Computed values

FeCo9Pt2 (P3m1) by HSE06 hybrid DFT (remark: doubtful: the cell isn't fully relaxed) -> calculated band gap 0.00 eV